Simulation summary

With DFT (PBEsol), we obtain for orthorhombic Nb2O5 in Pmm2, No. 25 (remark: doubtful) an E_f of -2.69 eV atom⁻¹. Experiment gives Nb2O5 (phase not stated) a formation enthalpy of -1905 kJ/mol (298 K).

Calculations on tetragonal Sr2H2ClBr in P4mm, No. 99 (-1.6% uniaxial strain along [100]) with HSE06@PBE yield a calculated E_g of 5.07 eV.

With DFT (PBE), we obtain for GeSi2O6 in C2 (remark: doubtful) a hole conductivity effective mass (directional harmonic mean) of 3.231 m_0.

Calculations on cubic TbN in Fm-3m, No. 225 (+0.8% uniaxial strain along [111]) with DFT (PBEsol) yield a magnetic moment of 3.04 μB/atom. Experimentally, unstrained TbN (Fm-3m) has a saturation moment per atom of 3.15 μB (0 K).

Calculations on a sheet of InSb3Te6 with PBE+D3(BJ) (remark: doubtful) yield a CBM depth below vacuum of 4.67 eV.

Calculations on rhombohedral CrAgO2 in R-3m, No. 166 (on the lattice of NaCrO2) with DFT (PBEsol) (remark: without LO-TO splitting) yield a highest Γ-point phonon frequency of 564 cm⁻¹.

Calculations on hexagonal Sc3NSe3 in P-62m, No. 189 (+1.5% uniaxial strain along [11-20]) with CHGNet 0.3.0 (machine-learned potential) yield an E(ε) − E(0) of 0.811 meV per atom and a uniaxial normal stress (compression negative) of 0.869 GPa.

With DFT (LDA), we obtain for tetragonal ordered GaAs0.2Sb0.8 in P4/mmm, No. 123 (on the lattice of In5AsSb4) a calculated E_g of 0.00 eV. Experimentally, unstrained GaAs0.2Sb0.8 (alloy, F-43m) has a band gap of 0.68 eV (polycrystal, 300 K, optical).